[vdW-DF-cx] NbMoSi₃C₅ (space group Cm, #8) (remark: doubtful: it includes the strain energy of another functional's geometry): ΔE_mix vs. Imm2 Nb₂Si₃C₅ and Imm2 Mo₂Si₃C₅ = 5.992 meV/atom